{"compound": "monoclinic NbMoO₄", "space_group": "Cm, monoclinic", "method": "PBE+D3(BJ)", "DOS within ~0.2 eV of E_F [states/eV per atom]": 0.346}
{"compound": "FeBC", "space_group": "P63mc", "system": "+1% biaxial strain in the (11-20) plane", "method": "PET-OMat-S (machine-learned potential)", "volume [Å³ per atom]": 8}
{"compound": "MgZnBr4", "space_group": "P2/m", "method": "MACE-MPA-0+D3(BJ) (machine-learned potential)", "remark": "without LO-TO splitting", "highest Γ-point phonon frequency [cm^-1]": 280}
{"compound": "monoclinic Ga₃Al₄PAs₆", "space_group": "Cm, monoclinic", "system": "+2% biaxial strain parallel to (100), zero out-of-plane strain", "method": "PET-MAD-S 1.6 (machine-learned potential)", "elastic strain energy [meV/atom]": 9.120, "average in-plane stress (tensile positive) [GPa]": 3.128}
{"compound": "monoclinic ordered Ga₀.₅Al₀.₅P", "space_group": "Cm, monoclinic", "system": "biaxially strained by +1% in the (010) plane", "method": "DFT (PBE)", "elastic strain energy [meV/atom]": 2.099, "average in-plane stress (tensile positive) [GPa]": 1.677}
{"compound": "ZrPtS4", "space_group": "P2/c", "system": "at 1 GPa", "method": "PBE+D3(BJ)", "electron band mass [m0]": 1.09}
{"compound": "FeB-type YNi", "system": "biaxially strained by +1.6% in the (001) plane", "method": "DFT (PBE)", "DOS within ~0.2 eV of E_F [states/eV per atom]": 0.747}
{"compound": "carbon", "system": "isolated sheet, biaxial in-plane strain ε = +1%", "method": "DFT (r2SCAN)", "work function φ [eV]": 4.4}
{"compound": "trigonal Y₃GaSb₄", "space_group": "P3m1, trigonal", "system": "at 8 gigapascals", "method": "GLLB-SC", "calculated band gap [eV]": 0.4}
{"compound": "hexagonal ordered Si₀.₅Ge₀.₅", "space_group": "P6₃/mmc, hexagonal", "method": "DFT (PBEsol)", "remark": "doubtful: it includes the strain energy of another functional's geometry", "total-energy difference E − E_P3m1 [meV/atom]": 263.9}
{"compound": "orthorhombic Fe₃SSe₂", "space_group": "Cmcm, orthorhombic", "system": "in the unit cell of Cu₃SSe₂", "method": "DFT (PBE)", "calculated band gap [eV]": 0.0}
{"compound": "TiWO5", "space_group": "Pm", "method": "DFT (r2SCAN)", "unit-cell parameter a [angstrom]": 6.144, "lattice parameter b [angstrom]": 3.708, "c [angstrom]": 7.357, "theoretical density [g/cm3]": 6.183, "⟨d_NN⟩ [angstrom]": 1.857, "lattice angle β of the conventional cell [°]": 92.60}